First-principles data

Ta4SiS8 [P63/mmc] by DFT-r2SCAN → magnetic moment per atom 0.00 μB per atom
Ga3F8 [I4/mmm] by DFT-r2SCAN → magnetic moment per atom 0.00 μB per atom
PbFe7(SO4)8(OH)7·H2O [P1] by r2SCAN+U+rVV10 → magnetic moment per atom 0.08 μB per atom
Laves phase Ti2Ni3Si by DFT-r2SCAN → cell volume per atom 12.4 Å³/atom
La5Os2Si2Sb2O3Br [P4mm] by r2SCAN+rVV10 → formation enthalpy -2.08 eV per atom
GaAl2P3 [Cc] by DFT-HSE06 → theoretical Eg (direct) 2.63 eV
Mn4FeGe3(10-12) slab [P-31m] by DFT-r2SCAN → vacuum work function 4.39 eV
Pt3CuBe4 [Im-3m] by MS2 → magnetic moment per atom 0.00 μB per atom
K2CaSnO4 [I-4] by DFT-HSE06 → formation enthalpy -1.92 eV per atom
VRu4Ge3 [Im-3m] by DFT-r2SCAN → G 99 GPa, Young's modulus 263 GPa
LuPtPb [F-43m] by DFT-r2SCAN → bulk modulus 99 GPa
sodium peroxide (Na2O2) [Cmce], (101) facet by DFT-PBEsol → surface energy 0.53 J/m2
YSGG (Y3Sc2Ga3O12) [P31m] by DFT-r2SCAN → cell volume per atom 12.2 Å³/atom
La3Mg3HfTaO12 [Fddd] by DFT-HSE06 → theoretical band gap 5.90 eV
Al4Ge3O12 [P21212], start: r²SCAN by G₀W₀@r2SCAN → minimum direct band gap Eg (G0W0 on r2SCAN) 6.51 eV, minimum direct gap minus fundamental gap from G0W0 on top of r2SCAN 0.00 eV
V2W7N10 [Pmm2] by DFT-r2SCAN → crystallographic density Dx 12.34 g/cm3, E_hull (compound itself excluded from the hull) 98 meV atom⁻¹, atomisation energy per atom 6.54 eV per atom, density of states at the Fermi level 0.30 per eV per atom